MgZr (P-6m2) was studied in GGA-PBEsol (remark: doubtful), where its avg. Fermi velocity v<sub>F</sub> equals 3.737 10⁵ m/s.